compound	space group	theory	remark	result
O8 Ti1 V3	Cc, monoclinic	r2SCAN+U shifted to the HSE06 gap	-	calculated absorption onset relative to the band gap 0.45 eV; direct absorption edge (α = 10 μm⁻¹) 2.43 eV; direct optical absorption coefficient α at λ = 589 nm 0.00 per μm; ideal solar cell efficiency for a 0.5 μm thick absorber with direct absorption only 12.3 %
K4 O12 Pu3 Tl1	Fmmm, orthorhombic	r²SCAN	-	electron DOS effective mass 3.8 m_e; effective density of states in the conduction band at 300 K 1.8e+20 cm⁻³; E(next same-spin CB) − E(lowest CB) 0.07 eV; valence-band hole effective mass 8.0 m_e; hole DOS mass m_dh 9.2 m_e; valence-band effective DOS at 300 K 7e+20 cm⁻³
MgInGa4	Immm	r²SCAN	-	width of the energy range where the principal components of Re ε differ in sign 0.00 eV; mean interband ε″ (800–2500 nm) 54
In1 Mg1 Ti1 Zn1	Pmmm, orthorhombic	r²SCAN	-	single-crystal elastic constant C11 130 GPa; single-crystal elastic constant C12 60.8 GPa; single-crystal elastic constant C13 55.5 GPa; single-crystal elastic constant C22 147 GPa; single-crystal elastic constant C23 37.8 GPa; single-crystal elastic constant C33 135 GPa
Cs3MoF8	Cmc21	r2SCAN+U	-	mean Cs Bader volume 35.0 Å^3; mean Mo Bader volume 9.0 Å^3; mean F Bader volume 15.7 Å^3
Co2 Fe1 O24 P6 V3	P1, triclinic	r2SCAN+U	-	Fe atomic magnetic moment μ(Fe) -4.01 μ_B
Ca3 Mn1 N4	Pmn2₁, orthorhombic	r²SCAN	elastically unstable	single-crystal elastic constant C44 46.0 GPa; single-crystal elastic constant C55 50.9 GPa; single-crystal elastic constant C66 -10.1 GPa
Cd1 Ge1 Po4 Tl2	I4̄2m, tetragonal	r2SCAN+rVV10	-	electronic density of states N(E_F) with SO coupling 0.03 per eV per atom